Task: estimate the rev-vdW-DF2 result for HfZrCl8 in P2 (under biaxial strain of +3% in the (001) plane, other dimensions fixed).
Answer: energy difference ΔE with respect to the unstrained lattice 5.112 meV per atom and direction-averaged in-plane stress σip (positive for tension) 0.896 GPa

Task: estimate the PBE result for HfZrSn2S8 in C2/m (+0.5% [010] uniaxial strain).
Answer: energy difference ΔE with respect to the unstrained lattice 0.099 meV per atom and tension-positive uniaxial stress 0.301 GPa

Q: What does LDA give for CaCoO2 in P4/mmm (+1.6% uniaxial strain along [100]) (remark: doubtful: it includes the strain energy of another functional's geometry)?
A: The energy difference ΔE with respect to the unstrained lattice is 7.958 meV per atom.

Q: What does PET-MAD-S 1.6 (machine-learned potential) give for HfMoSi in Pnma (strained +2.25% in shear between [010] and [001])?
A: The energy difference ΔE with respect to the unstrained lattice is 3.271 meV per atom and the tangential stress is 2.835 GPa.

Q: What does PET-OMat-S (machine-learned potential) give for BaSrHfSnO6 in F-43m (+1.5% [110] uniaxial strain)?
A: The energy difference ΔE with respect to the unstrained lattice is 2.219 meV per atom and the tension-positive uniaxial stress is 3.268 GPa.

Q: What does PET-OMAD-S+D3(BJ) (machine-learned potential) give for BaAlSiH in P3m1 ((10-10)-plane biaxial strain: +2%)?
A: The energy difference ΔE with respect to the unstrained lattice is 4.692 meV per atom and the direction-averaged in-plane stress σip (positive for tension) is 1.886 GPa.

Q: What does MACE-MPA-0 (machine-learned potential) give for CaFCl in P4/nmm (under biaxial strain of +1.5% in the (001) plane, other dimensions fixed)?
A: The energy difference ΔE with respect to the unstrained lattice is 3.258 meV per atom and the direction-averaged in-plane stress σip (positive for tension) is 1.925 GPa.

Q: What does PET-OMAD-S (machine-learned potential) give for an ultrathin sheet of WMoO6 (in-plane uniaxial ε = +2%, ⊥ shortest lattice translation)?
A: The energy difference ΔE with respect to the unstrained lattice is 2.634 meV per atom and the uniaxial membrane stress (negative in compression) is 2.095 N/m.

Q: What does MACE-MPA-0 (machine-learned potential) give for Cu3VO4 in I-42m (+3% [100] uniaxial strain)?
A: The energy difference ΔE with respect to the unstrained lattice is 1.938 meV per atom and the tension-positive uniaxial stress is 1.689 GPa.

Q: What does SevenNet-l3i5 (machine-learned potential) give for LuFe6Ge3Si3 in P-6m2 (+1.6% uniaxial strain along [0001])?
A: The energy difference ΔE with respect to the unstrained lattice is 3.508 meV per atom and the tension-positive uniaxial stress is 5.268 GPa.

Task: estimate the PBE+D3(BJ) result for 4H-SnS2 ((0001)-plane biaxial strain: -0.8%).
Answer: energy difference ΔE with respect to the unstrained lattice 1.368 meV per atom and direction-averaged in-plane stress σip (positive for tension) -1.225 GPa

Q: What does r2SCAN give for Sc2InAl3Mg3O12 in Cm ((001)-plane biaxial strain: +1%)?
A: The energy difference ΔE with respect to the unstrained lattice is 1.902 meV per atom and the direction-averaged in-plane stress σip (positive for tension) is 2.988 GPa.

Task: estimate the PBEsol result for HgZn3S2Te2 in P3m1 (under biaxial strain of -3% in the (0001) plane, other dimensions fixed).
Answer: energy difference ΔE with respect to the unstrained lattice 20.20 meV per atom and direction-averaged in-plane stress σip (positive for tension) -4.433 GPa

Task: estimate the PBE result for an ultrathin sheet of HfSeTe (+1.2% in-plane biaxial strain).
Answer: energy difference ΔE with respect to the unstrained lattice 2.348 meV per atom and average in-plane stress (tensile positive) 0.831 N/m

Q: What does MEAM (force field) give for L10 NiFe ((001)-plane biaxial strain: +2.4%)?
A: The energy difference ΔE with respect to the unstrained lattice is 12.72 meV per atom and the direction-averaged in-plane stress σip (positive for tension) is 6.739 GPa.

Task: estimate the Tersoff (force field) result for GeSi4 in R3m (+1.5% biaxial strain in the (0001) plane, other dimensions held).
Answer: energy difference ΔE with respect to the unstrained lattice 6.488 meV per atom and direction-averaged in-plane stress σip (positive for tension) 3.272 GPa

Q: What does MACE-MPA-0 (machine-learned potential) give for Cd3Mn2Te5 in R-3m (+1.5% uniaxial strain along [11-20]) (remark: not the ground state)?
A: The energy difference ΔE with respect to the unstrained lattice is 0.877 meV per atom and the tension-positive uniaxial stress is 0.685 GPa.

Q: What does SevenNet-l3i5 (machine-learned potential) give for RuCo5 in P-3m1 ((0001)-plane biaxial strain: -2.4%)?
A: The energy difference ΔE with respect to the unstrained lattice is 18.78 meV per atom and the direction-averaged in-plane stress σip (positive for tension) is -10.79 GPa.

Task: estimate the MACE-MPA-0 (machine-learned potential) result for ScZrGa2 in Pmmm (under biaxial strain of +2% in the (001) plane, other dimensions fixed).
Answer: energy difference ΔE with respect to the unstrained lattice 10.24 meV per atom and direction-averaged in-plane stress σip (positive for tension) 4.124 GPa

Task: estimate the PET-OMat-S (machine-learned potential) result for SiGe11 in P3m1 (-1.5% uniaxial strain along [11-20]).
Answer: energy difference ΔE with respect to the unstrained lattice 1.968 meV per atom and tension-positive uniaxial stress -1.763 GPa

Q: What does MACE-MPA-0+D3(BJ) (machine-learned potential) give for CdInAlO4 in R3m (-0.8% biaxial strain in the (11-20) plane)?
A: The energy difference ΔE with respect to the unstrained lattice is 1.174 meV per atom and the direction-averaged in-plane stress σip (positive for tension) is -1.888 GPa.

Task: estimate the PBEsol+D4 result for tetragonal SrC2 (-3% [110] uniaxial strain).
Answer: energy difference ΔE with respect to the unstrained lattice 5.957 meV per atom and tension-positive uniaxial stress -3.706 GPa

Task: estimate the SevenNet-l3i5 (machine-learned potential) result for HfTi3Si4 in Pmmm (under biaxial strain of +4.5% in the (010) plane, other dimensions fixed).
Answer: energy difference ΔE with respect to the unstrained lattice 54.91 meV per atom and direction-averaged in-plane stress σip (positive for tension) 11.42 GPa

Q: What does r2SCAN give for Cd3MgZn2O6 in P31m (+0.5% [11-20] uniaxial strain)?
A: The energy difference ΔE with respect to the unstrained lattice is 0.091 meV per atom and the tension-positive uniaxial stress is 0.397 GPa.

Task: estimate the PBEsol result for SrTiO3 in Amm2 ((010)-plane biaxial strain: +2%).
Answer: energy difference ΔE with respect to the unstrained lattice 10.31 meV per atom and direction-averaged in-plane stress σip (positive for tension) 6.648 GPa

Task: estimate the PBEsol result for Na3Ag3O2I2 in P-4m2 (-1% biaxial strain in the (001) plane).
Answer: energy difference ΔE with respect to the unstrained lattice 0.776 meV per atom and direction-averaged in-plane stress σip (positive for tension) -0.569 GPa

Task: estimate the PET-OMat-S (machine-learned potential) result for Mg3Mn4O7 in Immm ((100)-plane biaxial strain: -2.4%).
Answer: energy difference ΔE with respect to the unstrained lattice 11.39 meV per atom and direction-averaged in-plane stress σip (positive for tension) -7.236 GPa

Task: estimate the GFN1-xTB (tight binding) result for SnGe in P3m1 (-2% biaxial strain in the (0001) plane).
Answer: energy difference ΔE with respect to the unstrained lattice 5.494 meV per atom and direction-averaged in-plane stress σip (positive for tension) -1.528 GPa

Q: What does PET-OMat-S (machine-learned potential) give for GeSi2N4 in Pm (under biaxial strain of +2% in the (001) plane, other dimensions fixed)?
A: The energy difference ΔE with respect to the unstrained lattice is 13.55 meV per atom and the direction-averaged in-plane stress σip (positive for tension) is 9.230 GPa.

Task: estimate the PBEsol result for TiSiO4 in P2 (-1.6% [010] uniaxial strain).
Answer: energy difference ΔE with respect to the unstrained lattice 0.738 meV per atom and tension-positive uniaxial stress -0.566 GPa

Task: estimate the PBEsol result for Ti6ZnSn in P-6m2 (-0.5% biaxial strain in the (11-20) plane).
Answer: energy difference ΔE with respect to the unstrained lattice 0.676 meV per atom and direction-averaged in-plane stress σip (positive for tension) -0.990 GPa

Q: What does PBEsol give for Li2NbBiO6 in R-3 (+2.4% biaxial strain in the (0001) plane, other dimensions held)?
A: The energy difference ΔE with respect to the unstrained lattice is 9.953 meV per atom and the direction-averaged in-plane stress σip (positive for tension) is 6.144 GPa.